DFT results

Task: estimate the r2SCAN+rVV10 result for the band of the symmetric Ga-C stretch of CH3 bonded to Ga (mixed with the Ga-O stretch of O bonded to Ga and Si; motion of the slab's own bonds; 2 modes per cell) at the reacting site after the step O-H* + GaMe3 → O-GaMe2* + CH4 on α-cristobalite SiO2(101) slab bearing 4.9 single silanols (≡Si-OH) per square nanometer of surface (slab model with a cell area of 1.6 nm²) (remark: the product may have lower forms; less sure, as it couples to atoms that were held).
Answer: weight of the assigned motion in the band 49 %